Simulation summary

With rev-vdW-DF2, we obtain for the band of the rock of SiH3 bonded to N (mixed with the skeletal bend at Si bonded to four N; the higher in wavenumber of 2 such; one mode per cell) at the reacting site after the step N-H* + SiH3(NiPr2) → N-SiH3* + HNiPr2 on β-Si3N4(0001) with surface densities of 6.0 nm⁻² for NH2 and 6.0 nm⁻² for NH (supercell cross-section 1.5 nm²) (remark: not checked against measurements; the product may have lower forms) an out-of-plane IR intensity per cell of 13 km/mol. With ωB97M-V//ωB97X-D3(BJ), we obtain for the gas-phase dissociation Si(NEt2)⁻ → Si + NEt2⁻ (remark: not checked against measurements; a ground state's spin is unsure; more diffuse functions might bind the anion more) a dissociation energy D_0 of 3.28 eV. Calculations on O-vacancy defect near the interface of an amorphous ZrO2 film on amorphous SiO2 (3.1 Å deep in the a-SiO2 layer measured from interface 1, bonded to 2 Si) with HSE06 (remark: one site in one model; a metastable level; this method missed its lab check) yield a +2/+1 trap level above the valence band edge of amorphous ZrO2 of 3.31 eV, a trap level (+2/+1) below EC of a-ZrO2 of 1.75 eV, a +2/+1 trap level above the valence band edge of amorphous SiO2 of 4.07 eV, a trap level (+2/+1) below EC of a-SiO2 of 3.41 eV, a +1/0 trap level above the valence band edge of amorphous ZrO2 of 2.39 eV and a trap level (+1/0) below EC of a-ZrO2 of 2.67 eV. With optB88-vdW on rev-vdW-DF2 geometries, we obtain for an ordered monolayer of the carboxylic acid C3H6O2 (R-COOH → RCOO* + ½ H2, R = ethyl) on clean copper (100) surface (molecular coverage 4.51 nm⁻², 2 per periodic cell) (remark: this kind of calculation missed its lab check; such changes were mostly too negative; noisy by about 0.05 eV) a work-function modification Δϕ due to the coating of -0.80 eV. Calculations on a C atom (in CH3O2S; bonded to 3 H and S) of reacted MeSO3H (split into CH3O2S (on Ti) and OH (on Ti)) on bare TiN(100) surface (surface coverage 0.86 nm⁻²) with r²SCAN ΔSCF on r²SCAN+rVV10 geometries (remark: not checked against measurements; other products may be lower) yield an initial-state part of the C 1s shift (relative to C bonded to 3 H and S in gaseous MeSO3H, after adding the adsorbate-free surface's work function) of -1.12 eV. With PBEsol ΔSCF on HSE06 geometries, we obtain for an O atom (bonded to 1 Ga at 1.82 Å, 2 Zn at 2.04 to 2.09 Å and 1 In at 2.11 Å; 6.9 Å into the amorphous In3GaZn2O8 from the interface) in a stack of amorphous HfO2/amorphous In3GaZn2O8 heterostructure (remark: atoms' shifts narrowly missed their lab check; one small model of the interface) an O 1s XPS peak shift towards higher binding energy from the average position inside the amorphous In3GaZn2O8 of 0.27 eV, an initial-state component of the oxygen 1s chemical shift from the mean peak position inside the amorphous In3GaZn2O8 of 0.18 eV and a final-state screening component of the O 1s XPS shift from the mean line in the bulk-like region of the amorphous In3GaZn2O8 of 0.09 eV. Calculations on an O atom (bonded to 1 In, 1 Ga and 1 Zn; 3.05 Å from the defect) at an O vacancy (charge 0; the missing O was bonded to 1 In, 2 Ga and 1 Zn; nearest metals Zn at 1.5 Å, Ga at 1.7 Å, Ga at 2.3 Å, In at 2.4 Å and Ga at 3.7 Å) in reduced-density amorphous InGaZnO4 (ρ = 5.53 g cm⁻³) with LAK on r²SCAN geometries (remark: such values missed their lab check; a learned potential made the glass) yield a ¹⁷O C_Q of 3.81 MHz. With r²SCAN+rVV10, we obtain for the reaction Si-H* + SnCl4 → Si-Cl* + SnHCl3 on H/Si(110) (1 H on each first-layer Si) (simulation cell cross-section 1.25 nm²) (remark: this method missed its lab check on barriers) an energy barrier with respect to the adsorbed state of 1.39 eV and a transition-state energy referenced to the reactants at infinite separation of 1.04 eV. Calculations on interstitial H in amorphous In-Zn-O with an In/Zn atomic ratio of 1/5 (150-atom supercell, sample 2) with HSE06 (remark: a learned potential made the glass; the activation energy is too high, to judge by measurements) yield a migration energy for long-range transport measured from the global-minimum site, charge state +1 of 1.30 eV. Calculations on rutile-type TiO2 with 1 Y and 1 Ta substituted on the Ti sublattice per 8-formula-unit cell (lowest-energy configuration in the search, zero-stress geometry, symmetry Cm, a ≤ b along the parent rutile axes) with PBEsol (remark: the same calculation in r2SCAN+rVV10 missed its lab check; the cell is polar, so this may be a frozen ferroelectric's response; undoped rutile TiO2 comes out much too soft) yield an ω_soft (E ∥ a) of 24 1/cm, a soft phonon frequency for polarization along b of 24 1/cm, a soft-mode frequency ωs in the c direction of 86 1/cm, a fractional soft-mode contribution to ε_ion along a of 0.53, a relative contribution of the soft mode to the lattice dielectric constant along b of 0.53 and a soft-mode share of the c-axis lattice permittivity of 0.47. Calculations on a surface O atom (bonded to H and 2 Al; donating an H bond to O; 2.5 Å below the adsorbate-free surface's top heavy atom) beside intact adsorbed SiHCl3 on a-Al2O3 (7.2 OH/nm²) (surface coverage 0.90 nm⁻²) with r²SCAN on r²SCAN+rVV10 geometries (remark: one small patch, and a learned potential made the glass; the surface is metastable, as it has a lower form; at best metastable, as a reacted form is lower; a bond of the surface opens) yield an O Bader charge (ground state) of -1.56 e and a Q_Bader of O (final state, incl. core-hole charge) of -0.92 e. With transition-state theory on PBEsol with r²SCAN+rVV10's prefactor, we obtain for a single Ir adatom on Ir(111) with 25% of the surface-layer atoms replaced by Ru (remark: not checked against measurements; the added element's arrangement is assumed) a single-path hopping rate in the most favourable direction at 25 °C of 19000 s⁻¹, a single-path hopping rate in the most favourable direction at 100 °C of 810000 s⁻¹, a single-path hopping rate in the most favourable direction at 250 °C of 5.7e+07 s⁻¹ and a single-path hopping rate in the most favourable direction at 400 °C of 6.1e+08 s⁻¹. Calculations on amorphous In-Ga-O (In:Ga = 1:5) containing one interstitial N2 molecule (EF = E_CBM, with respect to N2(g), site bordering a void, geometry at charge 0: N2 molecule, both N atoms without metal bonds) with HSE06 (remark: a learned potential made the glass; not checked against measurements; without dispersion; one site in one model) yield an E^f (q = 0) of 0.84 eV. Calculations on the CH3 adsorbate on Ru(10-11) with optB88-vdW//rev-vdW-DF2 (remark: the same calculation in rev-vdW-DF2 missed its lab check) yield a ΔE_ads (negative for stable adsorption) of -2.50 eV and a formation energy (reference species: CH4(g), H2(g)) of -0.09 eV. With one-shot HSE06 on r²SCAN+rVV10 orbitals and geometries, we obtain for an isolated ZnO(11-20) slab of 10 cation planes built from the P6_3mc wurtzite phase (clean film held at -2% biaxial lattice strain) (remark: not checked against measurements; the k-mesh can miss a band edge) an electron affinity E_vac − EC (bulk EC, avg. of both faces) of 4.64 eV. Calculations on the reaction Cl* + H* → HCl(g) (recombinative desorption) at neighbouring atoms of two dimers in one row (Si-Cl and Ge-H) on otherwise clean Si0.5Ge0.5(001)-2×1, strained to the lattice of Si (−2.0%) (2.36 nm² cell) with rev-vdW-DF2//r²SCAN+rVV10 (remark: r2SCAN+rVV10 missed its lab check on barriers; one random arrangement of the alloy; the saddle may be that of another motion) yield a barrier height of 1.58 eV, an Ea,rev (from adsorbed products) of 0.10 eV and an overall energy barrier including desorption (largest rise from any state to a later one) of 1.85 eV. With RPBE, we obtain for diffusion of the Ni self-interstitial along the (110) twin boundary in MnP-type NiSi (remark: not checked against measurements) a ΔEm ([001]) of 1.11 eV. Calculations on the gas-phase reaction Zr(NEtMe)4 → ZrH(NEtMe)3 + MeN=CHMe with transition-state theory on PBE0-D3(BJ) (remark: not checked against measurements; the saddle lies below the separated products) yield a base-10 logarithm of the high-pressure limiting rate constant (in s⁻¹) at 200 °C of -5.3, a base-10 logarithm of the high-pressure limiting rate constant (in s⁻¹) at 300 °C of -2.1 and a base-10 logarithm of the high-pressure limiting rate constant (in s⁻¹) at 400 °C of 0.2. With r²SCAN+rVV10, we obtain for the ligand transfer F* + Sn(acac)2 → acac* + SnF(acac), which hands acac to a top Zr atom (originally bonded to 6 F) on (-111) face of β-ZrF4 (1.80 nm^2 surface supercell) a d(O–Zr) of the new bond in the product of 2.07 Å. Calculations on single V atom on freestanding graphene with a divacancy whose 4 edge carbons each bind a single H with RPBE on r²SCAN+rVV10 geometries (remark: not checked against measurements; assumes that the spin changes freely; leaving the opening costs more) yield an activation energy for penetration of the sheet from the site where it lands of 0.92 eV. With LAK on r²SCAN geometries, we obtain for a Ga atom (bonded to 4 O; to 5 O without the defect; 3.35 Å from the defect) at an O vacancy holding one H (charge -1; as H on metal; the missing O was bonded to 1 In, 1 Ga and 2 Zn; nearest metals Ga at 1.5 Å, In at 1.9 Å, Zn at 2.2 Å, In at 3.0 Å and In at 3.6 Å) in In-Ga-Zn oxide (amorphous, 2:1:2 metal atomic ratio) (remark: such values missed their lab check; a learned potential made the glass; metals trap two of the electrons, and in HSE06 such forms are almost never as stable as charge +1) a ⁷¹Ga quadrupolar coupling constant C_Q of -20.8 MHz. With rev-vdW-DF2, we obtain for NH2* → NH* + H* on Al/Rh-terminated RhAl(110) (remark: this method missed its lab check) an ETS − EIS, with the adsorbed reactant as initial state of 0.96 eV. Calculations on an extra Pt atom in amorphous W2N (relaxed from the largest voids, mean over sites) with RPBE on r²SCAN geometries (remark: not checked against measurements; a learned potential made the glass) yield an E_sol vs. bulk Pt of 0.21 eV. With scalar-relativistic Hartree-Fock, we obtain for an isolated pair of neutral Cr and Fe atoms (lowest electronic state found, spin-unrestricted) (remark: unlike r2SCAN's) a net number of unpaired electrons at 0.2 Å of 0.00. Calculations on rock salt Al0.67Sc0.33N with B on 4.17% of the cation sites (stress-free, one quasi-random Al30Sc16B2N48 cell) with HSE06 on r²SCAN+rVV10 geometries (remark: this method missed its lab check) yield a calculated bandgap (counting any defect levels) of 2.7 eV. With PBEsol, we obtain for CaTiO3 perovskite with 2 Nb on Ti sites and 1 calcium vacancy per 8 f.u. (lowest-energy configuration found, zero stress, space group P1, pseudocubic axes with a ≤ b ≤ c) (remark: the same calculation in r2SCAN+rVV10 missed its lab check; the cell is polar, so this may be a frozen ferroelectric's response) an ω_soft (E ∥ a) of 97 1/cm, a soft phonon frequency for polarization along b of 117 1/cm, a soft-mode frequency ωs in the c direction of 86 1/cm, a fractional soft-mode contribution to ε_ion along a of 0.31, a relative contribution of the soft mode to the lattice dielectric constant along b of 0.36 and a soft-mode share of the c-axis lattice permittivity of 0.11. With HISS, we obtain for interstitial O in amorphous In2O3 (at a site where it rests at charge 0 as a peroxide ion, with O bonded to In at 2.20 Å, In at 2.49 Å, In at 2.58 Å, In at 2.65 Å, and O bonded to In at 2.21 Å, In at 2.27 Å, In at 2.31 Å, Fermi level at the conduction band minimum, against ½O2) (remark: a learned potential made the glass; not checked against measurements, and a related check on crystals missed; a single hole may be bound too weakly; one site in one model) an E^f (q = -1) of 0.87 eV. Calculations on Ge on P's site in zinc-blende InP (F-43m) (charge -1, no free-carrier scattering, 1e20 defects/cm³) with PBEsol (partly with r²SCAN force constants) + T-matrix and Boltzmann transport (remark: the same calculation in r2SCAN missed its lab check on dopants that give free carriers; the defect's scattering is probably a little low) yield a κL (300 K, boundary MFP 20 nm) of 3.87 W/(m K), a κL (300 K, boundary MFP 100 nm) of 8.78 W/(m K) and a κL (300 K, boundary MFP 1000 nm) of 18.3 W/(m K). Calculations on the gas-phase dissociative ionization e⁻ + TaCl5(PMe3) → TaCl4(PMe3)⁺ + Cl + 2 e⁻ with ωB97M-V//ωB97X-D3(BJ) (remark: not checked against measurements) yield a thermochemical threshold at 0 K of 10.18 eV. Calculations on an O atom (bonded to 2 Si at 1.57 to 1.74 Å with an angle of 154°; 3.5 Å from the defect's centre; 4.7 Å into the amorphous SiO2 from the interface) at an O dangling bond (backed by one Si) (charge -1; 3.1 Å into the amorphous SiO2 from the interface) in a stack of atomistic model 4 of SiO2 on the (001) surface of silicon with PBEsol ΔSCF on HSE06 geometries (remark: atoms' shifts narrowly missed their lab check; one small model of the interface) yield a defect-induced shift in the O 1s binding energy of the same atom of -2.14 eV, an initial-state O 1s binding energy shift relative to the same atom in the defect-free structure of -1.99 eV and a final-state (screening) contribution to the O 1s binding energy shift relative to the same atom in the defect-free structure of -0.15 eV. Calculations on the stacking fault (2,3) on (0001) in SiC (P63mc) (6H polytype, Zhdanov numbers counted towards the Si face, repeated every 43 Å) with HSE06 on r²SCAN geometries yield a calculated bandgap narrowing of 0.026 eV, a VBM shift relative to the perfect crystal of 0.004 eV, a conduction band offset relative to the perfect crystal (positive upward) of -0.022 eV and a calculated bandgap of the fault-free crystal of 2.913 eV. With RPBE//rev-vdW-DF2, we obtain for (CH3)3CN-covered Si-terminated NbSi2(10-12) (cell cross-section 1.53 nm^2) (remark: not checked against measurements; the surface itself rearranges; at best metastable in rev-vdW-DF2; may be far too high, as forms that rebuild the surface were set aside) a coverage-dependent average formation energy per adsorbate, θ = 5.2 nm⁻², relative to CH4, NH3 and H2 in the gas phase of 5.98 eV.